Calculations on NiAs-type CuSn with PBEsol yield a density of states within about 0.2 eV of the Fermi level of 0.313 states/eV per atom, a mean Fermi velocity of 11.32 10⁵ m/s, a Drude plasma energy (mean over directions) of 8.212 eV, a Drude plasma energy (in the basal plane) of 8.546 eV, a Drude plasma energy (along c) of 7.499 eV and a resistivity times mean free path, ρλ (mean over directions) of 8.998 10⁻¹⁶ Ω m².